Calculated properties

Calculations on S migration by the interstitial mechanism in GaSb (zinc-blende, charge 0) with r2SCAN meta-GGA (remark: The final single points moved r2SCAN's barrier by -0.23 eV, so it depends on the k-points, or on which electronic state a run finds) yield a 3D migration barrier of 0.81 eV.